Computed values

formula; system; functional; remark; initial-state O 1s binding-energy shift (relative to its element's mean in the defect-free film) [eV]; initial-state O 1s binding-energy shift (relative to the same atom without the defect) [eV]
amorphous InGaZnO₄ (a-InGaZnO₄); "O atom (bonded to 3 In; 3.29 Å from the defect) at an O vacancy (charge 0; the missing O was bonded to 1 In and 3 Ga; nearest metals Ga at 1.8 Å, Ga at 2.3 Å, Ga at 2.3 Å, In at 2.4 Å and Ga at 3.6 Å)"; DFT (r2SCAN); "not checked against measurements; a learned potential made the glass; it may ionize in a larger cell; with the core hole its sign may differ"; -0.56; 0.00